r2SCAN+D3(BJ)-ATM gives Mg4CdZnO6 in C2/m a volume of 9.9 A^3/atom.